{"formula": "C1 (CaF2-type) CoSi₂ with Zn substituted on Co sites at the Σ11 (113)[11̄0] symmetric tilt grain boundary", "case": "1 solute atom per 0.94 nm²", "xc": "PBEsol", "remark": "not checked against measurements", "minimum segregation energy over all sites, relative to a substitutional site in bulk CoSi₂ (negative if bound) [eV]": -0.37}